DFT results

DFT (r2SCAN) gives Zr₆Rh₅Pt (#71) a mean Bader charge (Zr) of 1.61 e, a mean Bader charge (Rh) of -1.54 e and a mean Bader charge (Pt) of -1.93 e. DFT (r2SCAN) predicts that dysprosium orthogallate (#62) has an elastic constant (C44) of 101 GPa, an elastic constant (C55) of 84.2 GPa and an elastic constant (C66) of 133 GPa. DFT (r2SCAN) gives WCoRuIr (Pmmm) an interband ε2 (0.5 eV) of 67, an interband ε2 (0.75 eV) of 56, an interband ε2 (1 eV) of 59, an interband ε2 (1.25 eV) of 64, an interband ε2 (1.5 eV) of 64 and an interband ε2 (2 eV) of 53. hybrid DFT (HSE06) predicts that Rb₂PbU₃O₁₂ (#166) has a calculated least direct gap of 3.11 eV, a calculated band gap with spin-orbit coupling of 2.89 eV and a calculated least direct gap with spin-orbit coupling of 2.94 eV. DFT (r2SCAN) predicts that CrRhGa₂ (#225) has a magnetisation of 0.70 T and a spin polarisation at Fermi level of 75 %. r2SCAN+U predicts that Rb₃VF₆ (#12) has a mean Bader basin volume (Rb) of 26.1 Å³, a mean Bader basin volume (V) of 7.7 Å³ and a mean Bader basin volume (F) of 16.4 Å³. r2SCAN+U gives β-Co2As2O7 (C2/m) an electrons per atom (filled shells, Co 3d) of 7.1, a band centre from the valence band top (filled shells, Co 3d) of -2.35 eV, an electrons per atom (filled shells, As 4s) of 0.5, a band centre from the valence band top (filled shells, As 4s) of -9.50 eV, an electrons per atom (filled shells, As 4p) of 1.2 and a band centre from the valence band top (filled shells, As 4p) of -5.77 eV. r2SCAN+U gives Rb2GaVF6 (R-3m) a volume of 17.1 Å³ per atom. r2SCAN+rVV10 predicts that RbGdS₂ (#166) has a gap slope with pressure of -44.8 meV/GPa, a calculated gap slope with log volume of 2.12 eV, a calculated least direct gap slope with log volume of 1.72 eV, a log moment slope with log volume of 0.01 and a hydrostatic bulk modulus of 47.2 GPa. DFT (r2SCAN) gives AgMg(SO₄)₂ (#12) a mean Bader charge (Ag) of 1.17 e, a mean Bader charge (Mg) of 1.80 e, a mean Bader charge (S) of 4.11 e and a mean Bader charge (O) of -1.40 e. r2SCAN+rVV10 predicts that NaTlMgI₄ (#11) has a field gradient Vzz (Mg) of 0.49 ×10²¹ V/m², a field gradient's asymmetry (Mg) of 0.24, a quadrupole coupling size (Mg) of 2.35 MHz and a highest NQR line (Mg) of 0.696 MHz. DFT (r2SCAN) gives SrMg₆Sn₂ (#123) a permittivity at 633 nm (ε1) of -14 and a permittivity at 633 nm (ε2) of 28. DFT (r2SCAN) gives Ni₆Ir₂Si (#12) a plasma frequency of 3.91 eV, a rms Fermi velocity of 2.79 ×10⁵ m/s, a resistivity times mean free path of 11.0 ×10⁻¹⁶ Ω m², a lowest plasma frequency of 3.51 eV, a highest plasma frequency of 4.33 eV and a resistivity times mean free path along best axis of 9.66 ×10⁻¹⁶ Ω m². r2SCAN+rVV10 shifted to the HSE06 gap predicts that SrPu₂S₄ (#63) has a refractive index at 589 nm (along a) of 1.98, a refractive index at 589 nm (along b) of 2.61 and a refractive index at 589 nm (along c) of 2.48. r2SCAN+U shifted to the HSE06 gap predicts that SrCaCoF₇ (#62) has a refractive index at 589 nm (along a) of 1.54, a refractive index at 589 nm (along b) of 1.49 and a refractive index at 589 nm (along c) of 1.53. r2SCAN+rVV10 gives Tl₂HgPuCl₆ (#146) an energy above hull of 165 meV/atom, a cohesive energy of 3.21 eV/atom, a density of 5.09 g/cm³ and a formation energy with spin-orbit coupling of -1.475 eV/atom. DFT (r2SCAN) gives NiRu₂Ir₉ (#123) a volume of 13.8 Å³ per atom. r2SCAN+rVV10 gives TeSeI₂ (#8) an electron effective mass of 0.35 electron masses. r2SCAN+rVV10 gives CaAc₂TlN (#123) an interband ε2 (3 eV) of 12 and an interband ε2 (5 eV) of 5.4. DFT (r2SCAN) predicts that Ca2Zn5In (Cmcm) (remark: metallic, and in good metals electrons carry most of the heat) has a bulk over shear modulus of 2.09, a longitudinal sound speed of 4.15 km/s, a transverse sound speed of 2.25 km/s, a mean sound speed of 2.51 km/s, a Debye temperature of 273 K and a minimum lattice thermal conductivity of 0.64 W/(m K). DFT (r2SCAN) gives La₂(CN₂)₃ (#167) an electron mass (in the ab plane) of 1.8 m_e and an electron mass (along c) of 1.3 m_e. DFT (r2SCAN) predicts that the Mössbauer hyperfine parameters of 119Sn in SnGe₃ (#115) has an isomer shift against CaSnO3 or SnO2 (Sn) of 1.85 mm/s, a quadrupole splitting (Sn) of 0.06 mm/s, a field gradient Vzz (Sn) of -0.78 ×10²¹ V/m² and a field gradient's asymmetry (Sn) of 0.00. DFT (r2SCAN) predicts that La₆RuRhIr₂ (#146) has an absorption of a small sphere in water (400 to 700 nm) of 13 μm²/μm³ and an absorption of a small sphere in water (700 to 1350 nm) of 5.4 μm²/μm³. DFT (r2SCAN) predicts that AgBiGe₂S₆ (#15) has an elastic constant (C11) of 78.3 GPa, an elastic constant (C12) of 35.0 GPa, an elastic constant (C13) of 29.7 GPa, an elastic constant (C22) of 55.1 GPa, an elastic constant (C23) of 37.7 GPa and an elastic constant (C33) of 81.8 GPa. DFT (r2SCAN) predicts that La₃Rh₂PtIn₃ (#189) has an electrons per atom (filled shells, Pt 5d) of 8.9, a band centre from the Fermi level (filled shells, Pt 5d) of -3.33 eV, an electrons per atom (filled shells, In 5s) of 1.1, a band centre from the Fermi level (filled shells, In 5s) of -5.66 eV, an electrons per atom (filled shells, In 5p) of 2.0 and a band centre from the Fermi level (filled shells, In 5p) of -2.44 eV. DFT (r2SCAN) predicts that Sc₂FeSn₆ (#65) has an electrons per atom (filled shells, Sn 5p) of 2.8 and a band centre from the Fermi level (filled shells, Sn 5p) of -3.21 eV. DFT (r2SCAN) predicts that SrAuAl3 (I4mm) has a formation energy of -0.54 eV per atom. DFT (r2SCAN) predicts that YNi₂RhGa₄ (#166) has an interband ε2 (0.5 eV) of 52, an interband ε2 (0.75 eV) of 58, an interband ε2 (1 eV) of 34, an interband ε2 (1.25 eV) of 25, an interband ε2 (1.5 eV) of 19 and an interband ε2 (2 eV) of 15. DFT (r2SCAN) predicts that NiCu4Au (C2/m) has a resistivity times mean free path along worst axis of 9.46 ×10⁻¹⁶ Ω m². r2SCAN+rVV10 shifted to the HSE06 gap predicts that BaCdGeS₄ (#43) has a refractive index at 589 nm (along a) of 2.29, a refractive index at 589 nm (along b) of 2.23 and a refractive index at 589 nm (along c) of 2.37. DFT (r2SCAN) gives Y₂MoO₆ (#15) an electrons per atom (filled shells, Y 4d) of 1.1, a band centre from the valence band top (filled shells, Y 4d) of -2.87 eV, an electrons per atom (filled shells, Mo 4d) of 3.3, a band centre from the valence band top (filled shells, Mo 4d) of -5.05 eV, an electrons per atom (filled shells, O 2p) of 4.8 and a band centre from the valence band top (filled shells, O 2p) of -2.70 eV. r2SCAN+U gives CsK2VF6 (P21/c) an electrons per atom (filled shells, F 2p) of 5.7 and a band centre from the valence band top (filled shells, F 2p) of -4.47 eV.